Simulation summary

PdSi (palladium monosilicide) (P2_13, No. 198), (201) slab | r2SCAN | surface energy 0.63 J/m2
Hf2TiC3 (P-3m1, No. 164), neutral missing carbon atom | r2SCAN | change of the net moment by a vacancy 0.00 μB
Cu2InAlTe4 (I-4, No. 82) | r2SCAN | volume 28.8 Å³/atom
BaAu2 (P6/mmm), (10-11) surface | RPBE | adsorption energy of H by RPBE 0.266 eV | adsorption energy of CO by RPBE -0.17 eV | adsorption energy of H less that of CO by RPBE 0.43 eV